Simulation summary

free-standing (101)-cut membrane of rutile-structured SnO2 (P42/mnm) comprising 4 cationic layers, before adsorption by r²SCAN+rVV10 (remark: not checked against measurements) -> spacing between cation layers 1 and 2 (counted from the surface, mean of both faces) 2.601 Å, spacing between cation layers 2 and 3 (counted from the surface, mean of both faces) 2.680 Å
N on O's site in amorphous InGaZnO4, at an O site originally bonded to Ga at 1.84 Å, Ga at 1.88 Å, Zn at 2.03 Å by DD-PBE0 (remark: a learned potential made the glass; not checked against measurements, and a related check on crystals missed; one site in one model) -> reaction energy of filling the O vacancy (negative if favourable) (from ½N2, charge 0 when empty and -1 when filled, Fermi level at the conduction band minimum) -0.17 eV, reaction energy of filling the O vacancy (negative if favourable) (from ½N2, charge +2 when empty and -1 when filled, Fermi level at the conduction band minimum) -1.10 eV
Si dangling bond (backed by one Ge, one O and one Si) with P in place of the Si near the interface of HfO2/SiO2 on Si0.5Ge0.5(001) strained to Si, Si0.5Ge0.5 side, 0.6 Å from interface 1, i.e. the upper (001) face of Si0.5Ge0.5 meeting SiO2 by r²SCAN (remark: one site in one model; not checked against measurements) -> passivation reaction energy (negative if exothermic) exchanging atoms with black P and Si (Fermi level at mid-gap of Si0.5Ge0.5) -0.20 eV
Ru in P63/mmc, free-standing 0.68 nm thick (11-20) film, 5 atomic layers by RPBE on rescaled r²SCAN geometries (remark: not checked against measurements) -> excess energy over the bulk crystal (0 K) 0.788 eV/atom, excess energy per nominal surface area (0 K) 3.09 J/m²
amorphous Al2O3 surface bearing 7.2 OH groups per nm², reaction [C6H6N]* + Ru(tmm)(CO)3 → [C6H6N]Ru(tmm)(CO)2* + CO (Ru(tmm)(CO)3 = tricarbonyl(trimethylenemethane)ruthenium) at a full inhibitor layer of aniline (bound by aniline + OH* → C6H6N* + H2O; 4.5 per nm²), less one molecule per cell,, 1.11 nm² slab cell, gas phase at 10 Pa by transition-state theory on r²SCAN+rVV10 (remark: not checked against measurements; an unconfirmed saddle; one patch of a glass that a learned potential made; the slab has a lower form; with estimated vibrations) -> log10 of the net rate per site in s⁻¹, ignoring competing reactions (150 °C) -16.8, log10 of the net rate per site in s⁻¹, ignoring competing reactions (250 °C) -13.9, log10 of the net rate per site in s⁻¹, ignoring competing reactions (350 °C) -12.0
•Ga≡N3 defect near the interface of SiO2 on polar-face GaN, interface 1 (SiO2 on Ga-polar GaN(0001)), 0.6 Å into the GaN by r²SCAN (remark: one site in one model; shallow levels aren't counted) -> stable charge with the Fermi level at the VBM of GaN 1 e, stable charge with the Fermi level at the CBM of GaN 0.00 e
amorphous In-Zn oxide (In:Zn = 1:2), O atom (bonded to 2 In and 2 Zn; 3.02 Å from the defect) at interstitial H (charge -1; as a hydroxyl; nearest metals Zn at 2.4 Å, Zn at 2.5 Å, In at 2.6 Å, In at 2.6 Å and In at 2.8 Å) by LAK on r²SCAN geometries (remark: such values missed their lab check; a learned potential made the glass; it may ionize in a larger cell; metals trap two of the electrons, and in HSE06 such forms are almost never as stable as charge +1; includes a lasting rearrangement of the glass) -> quadrupole coupling C_Q of ¹⁷O 6.18 MHz
β-SiC, N_i, 3C polytype, charge +2, spin 1/2, about C2v symmetry, nucleus: Si with 4 C at 1.86 to 1.89 Å, 5.3 Å from the atom with the most spin, mean of 4 alike by DD-PBE0 on HSE06 geometries -> net spin on the atom (in its Voronoi cell) 0.006 electrons
clean copper (111) surface, reaction Ru(EtCp)2 → C14H17Ru* + H* (by C-H scission; Ru(EtCp)2 = bis(ethylcyclopentadienyl)ruthenium) at a full inhibitor layer of butylamine (bound by BuNH2 → C4H10N* + ½ H2; 6.1 per nm²), less one molecule per cell,, 1.48 nm² of surface per supercell by rev-vdW-DF2//r²SCAN+rVV10 (remark: not checked against measurements; an unconfirmed saddle) -> transition-state energy (relative to the separated reactants) 1.81 eV, activation barrier (from the adsorbed state) 2.49 eV, shift of the transition-state energy by the inhibitor (inhibited less uninhibited surface, each at its best site) 1.47 eV
gas-phase reaction SeMeCl → SeCl + Me by ωB97M-V//PBE0-D3(BJ) -> bond dissociation enthalpy at 298 K 256.5 kJ/mol, Gibbs energy of reaction at 298 K and 1 bar 216 kJ/mol, Gibbs energy of reaction at 500 K and 1 bar 187 kJ/mol, Gibbs energy of reaction at 700 K and 1 bar 159 kJ/mol
Rh(C2H5)(CO)2* → Rh(C2H4)(CO)2* + H* on Al/Rh-terminated RhAl(110) by harmonic transition-state theory on RPBE//rev-vdW-DF2 (remark: the barrier may be too low, as DFT didn't follow the whole path) -> log10 of the forward rate constant in s⁻¹ (200 °C) 8.6, log10 of the forward rate constant in s⁻¹ (300 °C) 9.3, log10 of the forward rate constant in s⁻¹ (400 °C) 9.8, log10 of the backward rate constant in s⁻¹ (300 °C, per site at unit coverages) 4.7
Ti5Si3 in P6_3/mcm, #193, Ag impurity, rich limits from the elemental reference phases or the onset of spontaneous vacancy formation, neglecting secondary compound phases by PBEsol on r²SCAN geometries (remark: the same calculation in r2SCAN missed its lab check) -> equilibrium activation energy of diffusion by Ti vacancies, from its most stable site (Ti-rich) 6.61 eV, equilibrium activation energy of diffusion by Ti vacancies, from its most stable site (Si-rich) 4.19 eV
2H-MoSe2 (space group P63/mmc) with Nb replacing 2% of the Mo atoms (3.2×10²⁰ cm⁻³), layered bulk, periodic dopants (q = 0), undoped r2SCAN+rVV10 cell, w/o SOC by r²SCAN on r²SCAN+rVV10 geometries (remark: not checked against measurements) -> shift of the valence band edge on doping (aligned at the host's cores) 0.037 eV, spectral weight kept by the valence band edge 97 %, share of the valence band edge on Nb 2.1 %, shift of the conduction band edge on doping (aligned at the host's cores) 0.017 eV, spectral weight kept by the conduction band edge 99 %, share of the conduction band edge on Nb 0.3 %
hydroxylated (101) face of α-cristobalite (SiO2) bearing 4.9 Q³ silanols per nm², etch step (*O)3SiH + H2O(g) → (*O)3Si(OH) + H2(g) (H2O replacing H), simulation box with 1.63 nm² in-plane area by r²SCAN+rVV10 -> highest occupied level of the slab (before the step, relative to vacuum) -8.08 eV, lowest unoccupied level of the slab (before the step, relative to vacuum) -1.38 eV, change in the cell's outward dipole (at the transition state, from the surface before the step) 0.02 e Å
SiF3CH3* → SiF2CH3* + F* on Ni/Si-terminated NiSi(111) by harmonic transition-state theory on r²SCAN+rVV10//rev-vdW-DF2 (remark: the same calculation in rev-vdW-DF2 missed its lab check on barriers) -> log10 of the forward rate constant in s⁻¹ (200 °C) 3.2, log10 of the forward rate constant in s⁻¹ (300 °C) 4.7, log10 of the forward rate constant in s⁻¹ (400 °C) 5.7, log10 of the backward rate constant in s⁻¹ (300 °C, per site at unit coverages) -3.5, log10 of the reaction probability per collision from the gas (300 °C) -8.0
wurtzite GaN with Sc on 8.33% of the cation sites, (0001) film at 0% biaxial strain, one quasi-random Ga44Sc4N48 cell, lowest unconstrained path found for polarization reversal in 48 formula units by HSE06 on r²SCAN+rVV10 geometries (remark: not checked against measurements) -> switching barrier 100.9 meV per formula unit
bixbyite In2O3 in Ia-3, Mn on In's site, charge 0, spin 2, on the In site with 6 O at a mean 2.19 Å, about C2 symmetry, nucleus: O with 3 In at 2.10 to 2.18 Å and 1 Mn at 2.30 Å, 2.3 Å from the atom with the most spin, mean of 2 alike by PBEsol on HSE06 geometries -> isotropic ¹⁷O hyperfine coupling a -15.6 MHz, axial ¹⁷O hyperfine coupling b (A∥ = a + 2b) -1.28 MHz, quadrupole coupling eQVzz/h of ¹⁷O -1.08 MHz, net spin on the atom (in its Voronoi cell) 0.044 electrons
A-La2O3, H_i, lowest-energy state along the hop path by PBEsol (remark: a rival form or path lies close; not checked against measurements) -> relaxation volume (charge +1, Fermi level at the valence band top) 5.2 Å³, relaxation volume (charge +1, Fermi level at the conduction band bottom) 5.6 Å³
clean tungsten (110) surface, reaction [S]* + SiH(NMe2)3 → NMe2* + [S]SiH(NMe2)2* (SiH(NMe2)3 = tris(dimethylamino)silane) at a full inhibitor layer of butanethiol (bound by BuSH → C4H9* + S* + ½ H2; 2.7 per nm²), 1.48 nm² of surface per supercell by r²SCAN+rVV10 (remark: not checked against measurements) -> reaction energy (from the separated reactants to the adsorbed products) 1.04 eV
clean TiN(100), (1-ethyl-1,4-cyclohexadiene)(ethylbenzene)ruthenium adsorbed on a full inhibitor layer of bis(dimethylamino)dimethylsilane (bound by SiMe2(NMe2)2 → SiC4H12N* + C2H6N*; 1.1 per nm²), 1.78 nm² of surface per supercell by transition-state theory on rev-vdW-DF2//r²SCAN+rVV10 (remark: not checked against measurements; its electronic state is in doubt; with estimated vibrations) -> log10 of the rate constant of molecular desorption in s⁻¹ (150 °C) 12.3
w-Al0.83Sc0.17N:In with In at 12.5% of cation sites, relaxed lattice parameters and positions (zero stress), one Al34Sc8In6N48 SQS, no configurational averaging by LDA -> static permittivity perpendicular to c (at fixed strain) 9.40, static permittivity along c (at fixed strain) 11.64
amorphous In-Ga-Zn oxide (In:Ga:Zn = 3:2:1), In atom (bonded to 5 O; 2.62 Å from the defect) at an O vacancy (charge 0; the missing O was bonded to 3 In and 1 Ga; nearest metals In at 1.4 Å, Ga at 2.1 Å, In at 2.3 Å, In at 2.6 Å and Zn at 3.3 Å) by LAK on r²SCAN geometries (remark: such values missed their lab check, which had only other elements; a learned potential made the glass; it may ionize in a larger cell) -> quadrupole coupling C_Q of ¹¹⁵In 197 MHz
monoclinic ZrO2 in P21/c, vacancy of O, charge -1, spin 1/2, on the O site with 4 Zr at a mean 2.21 Å, about C1 symmetry, nucleus: O with 3 Zr at 2.05 to 2.14 Å, 5.2 Å from the atom with the most spin by HSE06 -> principal ¹⁷O hyperfine value (smallest in size) -5.57 MHz, principal ¹⁷O hyperfine value (middle in size) -5.65 MHz, principal ¹⁷O hyperfine value (largest in size) -7.42 MHz, core-polarization part of the isotropic ¹⁷O hyperfine coupling 0.26 MHz
pristine CoSi2(111) terminated by a complete Si–Co–Si triple layer, Br atom (bonded to Si and Co of the surface) of adsorbed atomic Br, θ = 0.91 nm⁻² by r²SCAN+rVV10 -> bond length Br-Si (to the surface) 2.35 Å, bond length Br-Co (to the surface) 2.51 Å, height above the adsorbate-free surface's top heavy atom 1.8 Å